Computed values

When Li₆NiH₈ (Fm3̄m, #225) is calculated with r²SCAN, the computed least direct gap is 0.57 eV.
We ran HSE06 on Ag2Sc2NpS6 (C2/m) and found that its computed least direct gap is 2.27 eV.